Relaxed structures from a DFT study of Ga on Al's site near the interface of Al2O3 on GaN(0001)

They can include metastable forms and reference structures, such as a clean host or a free molecule. Learned potentials proposed many of the starting structures, and made any amorphous part.

A periodic cell (Al51Ga76H4N75O79, charge -1, net moment 1 μB), relaxed in HSE06:
285
Lattice="11.4785 0 0 -0.4415 11.47 0 -0.3313 -0.3754 23.6772" pbc="T T T"
N 7.857 5.505 0.037
N 0.79 10.092 0.026
N 8.737 2.458 0.107
N 2.529 4.006 0.088
N 10.949 4.796 0.092
N 6.958 8.557 0.147
N 6.537 0.177 0.229
N 0.334 1.692 0.185
N 4.746 6.27 0.161
N 1.682 7.069 0.248
N 3.904 9.37 0.183
N 10.04 7.841 0.292
N 9.15 10.886 0.287
Ga 5.157 1.49 0.669
Ga 2.156 2.195 0.701
Ga 7.354 3.744 0.666
Ga 2.541 10.631 0.737
Ga 8.299 0.737 0.849
Ga 10.474 3.023 0.751
Ga 4.312 4.476 0.751
Ga 1.214 5.248 0.785
Ga 9.577 6.006 0.789
Ga 6.552 6.753 0.768
Ga 3.479 7.576 0.813
Ga 0.339 8.362 0.828
Ga 5.667 9.834 0.823
Ga 10.963 11.343 0.791
Ga 8.679 9.084 0.887
N 5.183 1.453 2.658
N 2.112 2.21 2.669
N 10.501 2.984 2.707
N 7.393 3.739 2.668
N 4.307 4.501 2.71
N 1.225 5.273 2.731
N 9.611 6.024 2.742
N 6.528 6.797 2.727
N 3.436 7.573 2.749
N 2.538 10.633 2.701
N 10.952 11.384 2.733
N 8.286 0.702 2.774
N 0.352 8.342 2.762
N 8.719 9.1 2.807
N 5.646 9.866 2.758
Ga 3.431 0.946 3.339
Ga 5.639 3.226 3.329
Ga 6.505 0.197 3.364
Ga 0.35 1.71 3.35
Ga 8.727 2.497 3.362
Ga 2.546 3.988 3.351
Ga 10.94 4.759 3.377
Ga 7.84 5.508 3.352
Ga 4.761 6.283 3.355
Ga 1.671 7.053 3.385
Ga 10.057 7.811 3.383
Ga 6.953 8.578 3.402
Ga 3.867 9.367 3.367
Ga 0.794 10.123 3.397
Ga 9.178 10.894 3.393
N 6.516 0.194 5.315
N 3.425 0.949 5.301
N 0.347 1.706 5.31
N 8.739 2.482 5.321
N 5.642 3.236 5.292
N 2.54 3.996 5.313
N 10.943 4.761 5.332
N 7.848 5.529 5.306
N 4.758 6.301 5.309
N 1.663 7.055 5.334
N 10.062 7.82 5.333
N 6.964 8.6 5.344
N 3.866 9.369 5.32
N 0.784 10.12 5.342
N 9.183 10.894 5.342
Ga 5.186 1.461 5.948
Ga 7.406 3.75 5.945
Ga 4.313 4.511 5.923
Ga 6.529 6.807 5.944
Ga 3.43 7.579 5.945
Ga 11.389 -0.069 5.985
Ga 8.287 0.695 5.956
Ga 2.103 2.216 5.965
Ga 10.508 2.977 5.971
Ga 1.224 5.273 5.98
Ga 9.612 6.036 5.957
Ga 0.344 8.333 5.98
Ga 8.745 9.104 5.966
Ga 5.633 9.883 5.955
Ga 2.545 10.642 5.971
N -0.077 -0.075 7.946
N 8.287 0.686 7.914
N 5.175 1.469 7.904
N 2.095 2.219 7.933
N 10.516 2.971 7.936
N 7.411 3.757 7.9
N 4.313 4.527 7.874
N 9.609 6.038 7.909
N 6.54 6.83 7.89
N 3.425 7.59 7.897
N 0.347 8.331 7.937
N 8.764 9.107 7.917
N 5.632 9.899 7.906
N 2.536 10.648 7.926
N 1.217 5.277 7.955
Ga 8.737 2.469 8.528
Ga 5.636 3.255 8.502
Ga 2.568 3.998 8.539
Ga 7.846 5.548 8.545
Ga 4.768 6.319 8.481
Ga 6.979 8.632 8.506
Ga 3.866 9.377 8.533
Ga 6.51 0.216 8.556
Ga 3.419 0.954 8.575
Ga 0.347 1.691 8.619
Ga 10.906 4.768 8.574
Ga 1.676 7.072 8.569
Ga 10.065 7.805 8.576
Ga 0.789 10.103 8.602
Ga 9.191 10.896 8.566
N 5.637 3.277 10.446
N 4.784 6.343 10.408
N 6.993 8.684 10.44
N 6.477 0.265 10.523
N 8.741 2.473 10.469
N 2.604 3.997 10.512
N 7.818 5.554 10.508
N 10.07 7.777 10.532
N 3.861 9.39 10.479
N 9.211 10.907 10.516
N 3.395 0.964 10.552
N 0.342 1.661 10.632
N 10.874 4.772 10.554
N 1.699 7.049 10.558
N 0.809 10.049 10.572
Ga 7.41 3.746 11.034
Ga 1.22 5.239 11.005
Ga 5.142 1.548 11.133
Ga 10.471 2.961 11.132
Ga 4.38 4.59 11.069
Ga 6.518 6.889 11.057
Ga 3.489 7.601 11.087
Ga 8.775 9.128 11.082
Ga 5.637 9.924 11.065
Ga 8.285 0.693 11.164
Ga 2.097 2.249 11.194
Ga 0.34 8.265 11.236
Ga 2.551 10.632 11.178
Ga -0.076 -0.178 11.278
Ga 9.531 6.049 11.278
H 8.306 0.668 12.704
O 1.141 5.026 12.841
O 6.589 7.392 12.824
O 7.356 3.409 12.873
O 4.795 4.826 12.921
O 3.871 7.509 12.893
O 9.062 8.987 12.915
O 5.367 9.945 12.891
O 4.763 2.085 12.962
O 1.904 2.474 13.12
O 10.421 3.019 13.063
O 8.992 6.158 13.124
O 0.233 7.902 13.14
O -0.291 10.73 13.076
O 2.652 10.883 13.064
Al 8.141 7.693 13.659
Al 5.715 3.443 13.755
Al 0.537 3.582 13.792
Al 5.318 8.331 13.812
Al 8.772 2.921 13.892
Al 4 6.08 13.933
Al 0.838 6.416 13.898
Al 4.218 10.787 13.967
Al 3.357 2.217 14.112
Al 10.556 9.215 14.059
Ga 1.149 11.196 14.301
O 8.681 1.341 14.739
O -0.368 5.45 14.744
O 2.408 6.215 14.776
Al 9.332 5.775 14.916
O 6.966 8.607 14.867
O 5.564 0.463 14.952
O 4.166 3.586 14.986
O 5.101 6.84 15.047
O 4.248 9.359 15
O 9.584 7.67 15.105
O 3.134 0.806 15.185
O 0.407 0.877 15.193
O 6.705 2.982 15.22
O 9.029 4.027 15.195
O 0.689 9.622 15.248
O 9.46 10.255 15.217
Al 10.143 0.504 15.386
O 0.847 3.425 15.532
Al 7.054 1.155 15.566
O 7.522 5.918 15.66
Al 8.001 9.599 15.948
Al 6.508 7.301 16.133
Al 7.508 4.211 16.32
Al 4.521 0.832 16.495
Al -0.121 4.814 16.455
Al 2.358 6.406 16.546
O 7.283 11.071 16.534
Al 0.541 2.001 16.684
Al 4.364 3.927 16.726
Al 4.027 9.096 16.689
O 10.293 1.357 16.902
O 2.516 8.158 16.861
Al 0.971 9.139 16.907
O 9.745 5.767 16.953
O 0.749 6.2 17.022
Al 9.63 7.542 17.035
O 7.976 8.24 17.1
O 6.168 1.401 17.166
O 3.842 2.343 17.302
O 5.939 4.491 17.372
O 3.28 5.184 17.421
O 5.309 8.014 17.352
O 10.786 8.841 17.438
O 3.961 10.728 17.431
O -0.211 3.48 17.679
O 8.495 3.775 17.805
Al 7.176 0.347 18.056
O 1.489 1.392 18.114
Al 9.613 2.457 18.084
O 1.557 9.869 18.475
Al 9.087 5.319 18.69
O 8.49 1.174 18.782
Al 3.294 2.322 18.976
O 9.717 7.186 18.998
Al 5.064 7.662 19.073
Al 10.265 9.271 19.115
Al 1.511 -0.015 19.211
Al 5.898 4.631 19.196
O 5.901 10.782 19.219
O 2.11 3.665 19.346
O 8.672 10.09 19.35
Al 4.08 10.649 19.34
O -0.643 10.988 19.308
Al 2.928 5.297 19.373
O 4.649 6.001 19.435
O 3.738 8.809 19.393
Al 0.279 3.436 19.463
O 1.689 6.636 19.491
O 3.388 0.6 19.589
O 10.555 2.135 19.613
O 10.654 4.918 19.614
Al 1.938 8.44 19.65
Al 9.844 0.463 19.698
O 4.798 3.279 19.678
O 7.538 5.203 19.701
Al -0.184 6.644 19.817
O 6.486 8.093 19.941
Al 7.099 9.683 19.866
O 0.116 8.493 20.073
O 1.573 -0.275 21.13
O 6.72 2.085 21.348
O 0.549 3.606 21.347
O 3.052 5.114 21.303
O 3.972 10.617 21.305
O 9.284 0.599 21.424
O 3.402 2.277 21.546
O 5.807 4.773 21.532
O 2.039 8.665 21.462
Al 5.236 2.945 21.559
O 8.942 3.852 21.595
Al 7.601 5.129 21.645
O 10.813 6.357 21.583
O 7.228 9.75 21.633
Al 3.161 0.452 21.669
O 8.023 6.921 21.723
O 4.819 7.643 21.736
O 10.021 9.264 21.733
Al 0.47 9.595 21.756
Al 8.336 2.127 21.896
Al 2.243 3.634 21.884
Al 10.597 4.54 21.857
Al 6.627 8.062 21.89
Al 4.477 5.892 21.975
Al 3.66 9.008 22.011
Al 9.63 7.531 22.145
Al 8.749 10.461 22.152
H -0.014 1.299 22.843
H 6.244 -0.226 22.887
H 1.338 6.722 22.908
N 3.091 0.512 23.643
N 5.256 2.871 23.648

A periodic cell (Al103Ga151H8N150O158), relaxed in HSE06:
570
Lattice="11.037 11.47 0 -11.92 11.47 0 -0.3313 -0.3754 23.6772" pbc="T T T"
N -3.621 5.49 0.049
N 0.787 10.081 0.043
N -4.064 16.976 0.047
N 0.354 21.563 0.039
N 2.524 4.006 0.068
N -0.527 4.777 0.13
N -3.183 13.928 0.122
N 8.295 13.922 0.118
N 2.086 15.469 0.099
N -0.971 16.266 0.1
N 0.335 1.688 0.198
N 4.745 6.269 0.18
N -4.523 8.548 0.158
N 6.96 8.56 0.157
N -7.576 9.365 0.188
N 3.9 9.362 0.192
N -5.383 11.642 0.24
N 6.092 11.642 0.242
N -0.11 13.156 0.2
N 4.303 17.732 0.171
N 1.678 7.061 0.262
N -1.442 7.824 0.301
N -2.332 10.879 0.298
N 9.155 10.896 0.282
N 1.241 18.534 0.258
N -1.878 19.314 0.299
Ga -8.934 10.63 0.742
Ga 2.538 10.623 0.747
Ga -6.76 12.957 0.673
Ga 4.709 12.951 0.678
Ga -9.761 13.668 0.697
Ga 1.711 13.659 0.71
Ga -4.565 15.214 0.672
Ga 6.906 15.203 0.677
Ga -7.613 15.94 0.75
Ga -1.007 3.004 0.776
Ga 1.224 5.239 0.799
Ga -1.907 5.996 0.807
Ga -4.929 6.745 0.774
Ga 3.475 7.573 0.825
Ga 0.333 8.353 0.839
Ga -5.813 9.828 0.827
Ga 5.663 9.828 0.831
Ga -0.52 11.336 0.8
Ga -1.447 14.492 0.759
Ga 3.868 15.937 0.758
Ga 0.772 16.713 0.792
Ga -2.343 17.477 0.792
Ga -5.365 18.224 0.776
Ga 3.037 19.042 0.818
Ga -0.099 19.83 0.833
Ga -0.953 22.808 0.799
Ga -2.802 9.076 0.893
Ga 8.682 9.09 0.885
Ga -3.621 12.204 0.856
Ga 7.853 12.199 0.856
N 2.11 2.207 2.671
N -0.982 2.974 2.727
N 4.302 4.494 2.715
N 1.224 5.265 2.744
N -4.952 6.788 2.736
N 6.526 6.793 2.736
N -8.94 10.627 2.708
N 2.535 10.624 2.714
N -0.53 11.376 2.745
N 10.95 11.378 2.742
N -6.737 12.916 2.665
N 4.737 12.914 2.672
N 1.667 13.672 2.682
N -1.421 14.449 2.719
N -4.527 15.204 2.677
N 6.949 15.199 2.681
N 3.863 15.962 2.722
N 0.781 16.736 2.741
N -2.31 17.49 2.749
N -1.871 6.015 2.758
N 3.432 7.566 2.762
N 0.348 8.333 2.775
N -2.761 9.091 2.816
N 8.718 9.097 2.809
N -5.833 9.858 2.765
N 5.642 9.858 2.769
N -3.635 12.165 2.784
N 7.841 12.165 2.783
N 2.993 19.036 2.757
N -0.09 19.806 2.769
Ga -8.489 12.411 3.34
Ga 2.985 12.407 3.348
Ga -6.282 14.69 3.33
Ga 5.193 14.687 3.337
Ga 0.353 1.701 3.357
Ga 2.546 3.98 3.36
Ga -0.539 4.752 3.387
Ga -3.643 5.5 3.363
Ga 4.76 6.276 3.358
Ga 1.668 7.046 3.395
Ga -1.426 7.804 3.394
Ga -4.528 8.57 3.408
Ga 6.953 8.573 3.406
Ga -7.613 9.361 3.37
Ga 3.864 9.36 3.376
Ga 0.79 10.115 3.406
Ga -2.304 10.886 3.401
Ga 9.176 10.888 3.398
Ga -5.415 11.659 3.367
Ga 6.061 11.659 3.371
Ga -0.095 13.172 3.358
Ga -3.195 13.96 3.368
Ga 8.28 13.957 3.373
Ga 2.101 15.45 3.359
Ga -0.982 16.224 3.383
Ga -4.081 16.973 3.356
Ga 4.317 17.746 3.36
Ga 1.227 18.516 3.389
Ga -1.865 19.277 3.384
Ga 0.353 21.586 3.399
N 0.345 1.697 5.316
N 2.537 3.987 5.321
N -0.539 4.753 5.341
N -3.635 5.519 5.317
N 4.755 6.293 5.313
N 1.66 7.045 5.344
N -1.42 7.81 5.345
N 6.962 8.592 5.349
N -7.615 9.36 5.323
N 3.862 9.36 5.33
N 9.179 10.886 5.347
N -5.406 11.655 5.318
N 6.071 11.656 5.324
N -8.498 12.41 5.301
N 2.978 12.409 5.312
N -0.099 13.166 5.321
N -3.183 13.943 5.329
N 8.293 13.944 5.331
N -6.28 14.697 5.293
N 5.197 14.696 5.302
N 2.094 15.456 5.322
N -0.981 16.222 5.34
N -4.075 16.989 5.311
N 4.314 17.762 5.316
N 1.219 18.514 5.34
N -1.862 19.281 5.336
N 0.339 21.579 5.343
N -4.517 8.591 5.351
N 0.78 10.109 5.352
N -2.298 10.884 5.351
Ga 4.314 4.502 5.925
Ga 6.528 6.797 5.947
Ga -8.051 7.571 5.948
Ga -6.736 12.921 5.947
Ga -4.518 15.211 5.949
Ga 3.868 15.973 5.927
Ga -0.091 -0.081 5.985
Ga 2.102 2.204 5.97
Ga -0.973 2.967 5.974
Ga 1.221 5.263 5.986
Ga -1.871 6.026 5.965
Ga -4.953 6.8 5.951
Ga 3.429 7.568 5.951
Ga 0.341 8.323 5.989
Ga -2.738 9.094 5.975
Ga 8.743 9.095 5.97
Ga -5.848 9.875 5.96
Ga 5.631 9.873 5.96
Ga -8.937 10.633 5.969
Ga 2.54 10.632 5.979
Ga -0.535 11.39 5.994
Ga -3.637 12.154 5.964
Ga 7.842 12.155 5.963
Ga 4.739 12.921 5.954
Ga 1.656 13.675 5.974
Ga -1.416 14.437 5.978
Ga 6.96 15.212 5.954
Ga 0.778 16.733 5.984
Ga -2.313 17.497 5.961
Ga -0.101 19.794 5.98
N -0.082 -0.09 7.94
N 2.093 2.205 7.932
N -0.965 2.961 7.935
N -4.071 3.748 7.909
N 4.313 4.515 7.87
N -1.874 6.027 7.916
N -4.943 6.822 7.897
N 6.538 6.818 7.892
N -8.057 7.58 7.898
N 3.423 7.578 7.901
N 0.345 8.317 7.944
N -2.719 9.095 7.926
N 8.761 9.097 7.92
N -5.851 9.891 7.909
N 5.629 9.888 7.91
N -8.95 10.634 7.917
N 2.53 10.636 7.933
N -3.636 12.143 7.92
N 7.843 12.147 7.919
N -6.748 12.926 7.894
N 4.727 12.928 7.909
N 1.647 13.676 7.941
N -1.406 14.427 7.942
N -4.513 15.213 7.901
N 3.866 15.987 7.876
N -2.317 17.495 7.912
N -0.1 19.788 7.934
N 1.213 5.266 7.958
N -0.521 11.38 7.954
N 0.771 16.734 7.958
Ga -2.743 2.46 8.535
Ga 2.569 3.986 8.534
Ga -6.716 6.31 8.485
Ga 4.767 6.304 8.486
Ga -4.508 8.627 8.518
Ga 6.977 8.618 8.509
Ga -7.619 9.37 8.535
Ga 3.863 9.364 8.537
Ga -3.19 13.927 8.536
Ga -6.29 14.706 8.508
Ga 5.188 14.715 8.505
Ga 2.123 15.456 8.542
Ga 0.342 1.675 8.613
Ga -0.576 4.755 8.577
Ga -3.638 5.54 8.554
Ga 1.676 7.06 8.576
Ga -1.417 7.794 8.583
Ga -10.694 10.091 8.6
Ga 0.785 10.087 8.613
Ga -2.293 10.884 8.578
Ga 9.19 10.885 8.572
Ga -5.418 11.68 8.567
Ga 6.064 11.677 8.556
Ga -8.498 12.405 8.573
Ga 2.971 12.411 8.582
Ga -0.101 13.145 8.629
Ga -1.021 16.226 8.576
Ga -4.08 17.001 8.552
Ga 1.23 18.532 8.567
Ga -1.859 19.263 8.577
N -6.701 6.332 10.409
N 4.784 6.327 10.408
N 6.992 8.671 10.44
N -6.294 14.724 10.439
N 5.186 14.738 10.445
N -2.738 2.467 10.475
N 2.6 3.987 10.493
N -3.667 5.549 10.518
N -1.412 7.763 10.536
N -4.499 8.682 10.45
N -7.63 9.383 10.473
N 3.858 9.378 10.479
N -2.269 10.891 10.525
N 9.209 10.898 10.52
N -5.45 11.734 10.524
N 6.031 11.729 10.519
N -8.523 12.4 10.528
N -3.185 13.931 10.471
N 2.156 15.454 10.51
N -4.108 17.004 10.512
N 1.251 18.508 10.549
N -1.856 19.232 10.53
N 0.334 1.645 10.604
N -0.605 4.756 10.553
N 1.701 7.035 10.562
N -10.684 10.033 10.562
N 0.805 10.026 10.582
N 2.943 12.419 10.556
N -0.105 13.113 10.637
N -1.048 16.226 10.551
Ga -4.077 3.736 11.033
Ga 1.224 5.222 11.003
Ga -4.53 15.193 11.049
Ga 0.775 16.7 11.002
Ga -1 2.941 11.139
Ga 4.378 4.565 11.066
Ga -4.972 6.886 11.067
Ga 6.517 6.872 11.067
Ga -7.997 7.599 11.079
Ga 3.496 7.588 11.091
Ga -2.712 9.114 11.095
Ga 8.774 9.118 11.086
Ga -5.86 9.934 11.078
Ga 5.637 9.915 11.059
Ga 4.691 13.008 11.13
Ga -1.459 14.415 11.139
Ga 3.93 16.051 11.072
Ga 2.114 2.217 11.157
Ga -8.946 10.617 11.194
Ga 2.546 10.614 11.189
Ga -3.646 12.152 11.173
Ga 7.84 12.154 11.168
Ga -6.799 13.007 11.192
Ga 1.647 13.709 11.205
Ga -0.108 19.723 11.232
Ga -1.945 6.035 11.275
Ga 0.336 8.238 11.251
Ga -11.992 11.284 11.284
Ga -0.521 11.268 11.296
Ga -2.393 17.502 11.275
H -3.598 12.112 12.712
H 7.859 12.127 12.707
O 1.109 5.014 12.836
O -4.901 7.397 12.831
O 6.607 7.388 12.828
O 0.702 16.498 12.832
O -7.615 7.523 12.881
O 3.907 7.505 12.89
O -2.412 8.95 12.92
O -6.178 10.001 12.891
O 5.378 9.958 12.879
O 4.294 13.541 12.95
O -4.596 14.828 12.873
O 6.895 14.861 12.865
O -7.122 16.263 12.903
O 4.338 16.293 12.923
O -2.839 20.463 12.915
O 1.854 2.422 12.991
O -7.212 13.481 12.977
O -1.056 3.009 13.082
O -2.447 6.135 13.137
O 0.22 7.828 13.146
O -0.279 10.682 13.086
O -8.928 10.834 13.07
O 2.646 10.851 13.071
O 1.443 13.944 13.116
O -1.514 14.485 13.058
O -2.908 17.623 13.118
O -0.201 19.369 13.132
O -0.692 22.217 13.085
Al -3.349 7.672 13.67
Al -3.754 19.159 13.659
Al 0.573 3.548 13.771
Al 5.343 8.346 13.814
Al -6.194 8.391 13.809
Al -6.284 14.809 13.759
Al 5.247 14.896 13.751
Al 0.071 15.068 13.797
Al -2.724 2.922 13.89
Al 4.058 6.063 13.915
Al 0.855 6.371 13.931
Al -3.175 14.374 13.893
Al 3.559 17.572 13.922
Al 0.399 17.884 13.896
Al 4.226 10.803 13.958
Al -7.35 10.888 13.98
Al -0.923 9.176 14.081
Al 2.887 13.667 14.115
Al -1.342 20.701 14.057
Ga 1.148 11.116 14.349
Al -10.339 11.16 14.282
Al -8.944 13.842 14.397
O 2.453 6.191 14.741
O 8.246 12.812 14.74
O -0.797 16.881 14.727
O -3.238 12.8 14.752
O 1.97 17.687 14.769
O -0.262 5.274 14.859
Al -2.118 5.753 14.916
O -4.527 8.629 14.852
O 6.995 8.607 14.859
O 5.124 11.957 14.942
Al -2.576 17.232 14.918
O -6.391 6.867 15.041
O -7.261 9.404 14.991
O 4.31 9.388 14.997
O -6.347 11.931 14.994
O 3.712 15.028 14.984
O -7.749 15.088 14.991
O 5.107 6.848 15.067
O -1.871 7.629 15.109
O -2.303 19.14 15.095
O 0.465 0.801 15.188
O -2.496 4.046 15.177
O 0.662 9.507 15.249
O -2.043 10.235 15.212
O 9.486 10.283 15.224
O -8.803 12.191 15.159
O 2.696 12.243 15.182
O -0.027 12.285 15.225
O -5.222 14.443 15.224
O 6.251 14.457 15.21
O -2.901 15.49 15.183
O 0.288 21.126 15.219
O 1.465 3.125 15.29
Al -1.781 11.953 15.406
Al 9.752 12.011 15.366
O 0.399 14.859 15.531
Al -4.869 12.641 15.593
Al 6.619 12.628 15.555
O -3.951 5.953 15.682
O -4.382 17.397 15.657
Al -3.529 9.645 15.936
Al 8.031 9.603 15.935
Al -4.998 7.328 16.124
Al 6.538 7.312 16.137
Al -4.002 4.234 16.297
Al -4.422 15.682 16.303
Al 2.486 6.514 16.476
O 7.272 11.057 16.517
Al -7.39 12.298 16.492
Al 4.09 12.316 16.491
Al -0.551 16.264 16.455
Al 1.92 17.882 16.54
Al 0.696 2.058 16.609
O -4.195 11.108 16.565
Al -0.109 5.19 16.656
Al -7.462 9.114 16.675
Al 4.121 9.162 16.691
Al 0.101 13.443 16.693
Al -7.575 15.426 16.724
Al 3.91 15.392 16.721
O -1.107 1.576 16.783
O 0.77 6.703 16.812
O 2.667 8.213 16.841
O -8.968 8.165 16.857
Al 0.937 8.87 16.889
O -1.627 12.819 16.915
O -2.161 17.226 16.934
Al 0.546 20.64 16.881
O -1.725 5.852 16.981
Al -1.925 7.622 17.041
O 0.311 17.661 17.002
Al -2.258 19.006 17.028
O -3.559 8.287 17.091
O -3.905 19.72 17.091
O -5.765 12.893 17.201
O 5.748 12.888 17.159
O -6.192 8.022 17.35
O -8.093 13.826 17.276
O 3.401 13.807 17.3
O 3.205 5.207 17.402
O 5.373 8.054 17.366
O -7.517 10.733 17.445
O -6 15.988 17.362
O 5.491 15.953 17.37
O 2.836 16.653 17.417
O -1.113 20.324 17.418
O 0.167 3.676 17.48
O -0.77 8.885 17.46
O 4.013 10.765 17.459
O -0.646 14.94 17.686
O -2.953 3.835 17.77
O -3.432 15.25 17.796
Al -1.957 2.444 18.015
Al 6.715 11.787 18.034
Al -4.754 11.845 18.089
O 1.072 12.843 18.122
O -10.407 12.906 18.128
Al -2.31 13.93 18.089
O 1.521 9.778 18.453
O -9.917 9.886 18.468
Al -2.417 5.359 18.721
O 8.068 12.613 18.709
Al -2.83 16.791 18.678
O -3.43 12.66 18.808
O -1.816 7.201 19.04
Al -8.6 13.796 18.97
Al 2.81 13.764 18.959
O -2.191 18.648 18.973
Al -6.425 7.665 19.072
Al 5.081 7.676 19.075
Al -1.218 9.3 19.14
Al -1.627 20.777 19.084
O -5.581 10.791 19.239
O 5.925 10.783 19.244
Al 1.083 11.397 19.182
Al -10.382 11.476 19.201
Al -6.014 16.105 19.184
Al 5.435 16.092 19.198
Al -7.396 10.648 19.345
O -0.638 11 19.335
O 1.66 15.131 19.347
O -1.068 22.506 19.263
Al 0.333 3.48 19.351
O 2.165 3.677 19.392
O -0.765 4.96 19.445
Al 2.933 5.326 19.382
O 4.648 6.009 19.405
O 1.652 6.633 19.441
O -7.747 8.81 19.41
O 3.75 8.813 19.425
O -2.808 10.108 19.392
O 8.702 10.105 19.361
Al 4.104 10.649 19.371
Al 2.478 16.764 19.373
O 4.201 17.469 19.436
O -0.919 2.22 19.451
Al -0.168 14.911 19.472
O 1.241 18.11 19.488
O 2.941 12.044 19.597
O -8.523 12.078 19.594
O -1.367 13.614 19.624
O -1.27 16.39 19.62
Al 1.49 19.917 19.644
O -3.954 5.181 19.712
Al 1.936 8.435 19.658
Al -2.073 11.946 19.719
Al 9.431 11.975 19.67
O -7.097 14.743 19.672
O 4.343 14.736 19.68
O -4.38 16.677 19.701
Al -0.22 6.662 19.847
Al -0.629 18.12 19.814
O -5.002 8.095 19.944
Al -4.386 9.687 19.88
Al 7.131 9.679 19.872
O 6.498 8.097 19.958
O 0.097 8.482 20.108
O -0.331 19.981 20.061
O -10.35 11.205 21.128
O 1.145 11.153 21.134
O 0.532 3.617 21.302
O 3.046 5.153 21.309
O -7.513 10.618 21.316
O 3.982 10.614 21.33
O 6.286 13.563 21.349
O 2.605 16.579 21.308
O -2.629 12.072 21.448
O 8.883 12.109 21.397
O -5.197 13.553 21.366
O 0.106 15.08 21.358
O 2.039 8.63 21.474
O -9.45 8.665 21.464
O -6.117 16.248 21.541
O 5.357 16.233 21.544
O -2.52 3.848 21.589
O -0.715 6.299 21.575
O -4.261 9.744 21.65
O 7.254 9.76 21.64
O 2.955 13.734 21.559
O -8.507 13.756 21.553
Al -6.678 14.417 21.56
Al 4.785 14.406 21.55
O -2.98 15.327 21.607
Al -4.319 16.604 21.643
O -1.104 17.837 21.583
Al -3.887 5.118 21.657
O -3.476 6.908 21.734
O -6.666 7.636 21.747
Al -8.756 11.928 21.673
Al 2.712 11.909 21.676
O -3.889 18.396 21.733
O -1.88 20.748 21.749
Al 2.237 3.645 21.844
O 4.832 7.64 21.751
O -1.468 9.245 21.76
Al 0.469 9.575 21.771
Al 0.033 21.072 21.763
Al -0.874 4.501 21.924
Al -4.864 8.057 21.895
Al 6.637 8.07 21.898
Al -3.579 13.599 21.908
Al 7.895 13.603 21.911
Al 1.799 15.097 21.89
Al -1.324 16.017 21.859
Al 4.48 5.897 21.998
Al -7.826 9.004 22.009
Al 3.661 8.997 22.014
Al 4.028 17.355 21.982
Al 8.773 10.486 22.14
Al -1.869 7.512 22.153
Al -2.735 10.454 22.158
Al -2.283 19.011 22.15
H -0.018 1.295 22.856
H 1.347 6.715 22.922
H -5.674 11.238 22.898
H 5.796 11.236 22.9
H -0.462 12.763 22.858
H 0.895 18.187 22.917
N -8.828 11.983 23.651
N 2.643 11.974 23.658
N -6.663 14.34 23.66
N 4.812 14.33 23.66
